Computed values

A C atom (in C4H10AlO; bonded to 3 H and C; 3.7 Å above the adsorbate-free surface's top heavy atom) of reacted AlMe2(OiPr) (split into C4H10AlO (on Mo) and CH3 (on Mo)) on bare Mo(110) (coverage 0.89 per nm²) was studied in r2SCAN+rVV10 (remark: other products may be lower), where its distance from C to its nearest bonded H neighbour equals 1.09 Å, its length of the longest carbon–hydrogen bond equals 1.10 Å and its bond length d(C-C) equals 1.51 Å.